Task: estimate the r2SCAN meta-GGA result for a Ge_Si center in La2CaSi2 (P4/mbm) (1 in 12).
Answer: lattice parameter along the a axis 7.822 Å, lattice parameter c 4.536 Å, mean nearest-neighbor distance d_NN of the dopant site 2.479 Å and relative change in mean atomic volume 0.187 %

Q: What does r2SCAN meta-GGA give for IrCaP (I41md)?
A: The lattice parameter along the a axis is 4.162 Å, the lattice parameter c is 13.24 Å, the calculated density is 7.624 g/cm3, the mean distance to the closest neighbouring atom is 2.517 Å and the shortest nearest-neighbor distance is 2.277 Å.

Task: estimate the r2SCAN meta-GGA result for Hf3Ti2In3 (P63/mcm).
Answer: lattice parameter along the a axis 8.268 Å, lattice parameter c 5.589 Å, calculated density 9.793 g/cm3, mean distance to the closest neighbouring atom 2.865 Å and shortest nearest-neighbor distance 2.795 Å

Task: estimate the r2SCAN meta-GGA result for Al3CrZn2O8 (R-3m).
Answer: lattice parameter along the a axis 5.727 Å and lattice parameter c 14.25 Å